Calculations on a Si atom (bonded to 2 N at 1.71 to 1.72 Å and 2 Si at 2.32 to 2.37 Å; bonded to the added N; 1.3 Å into the Si from the interface) at a regular Si-Si bond with added N (charge -1; 1.0 Å into the Si from the interface) in a stack of nitrided SiO2/Si(001) with r²SCAN ΔSCF on HSE06 geometries (remark: atoms' shifts narrowly missed their lab check; one small model of the interface; the frozen core made Si's shifts 12% too large in test molecules) yield a ΔEB(Si 2p) relative to the same atom in the defect-free system of -0.54 eV.